According to LDA, NaPF4 in R-3m has a Debye temperature derived from elastic moduli of 322.1 K.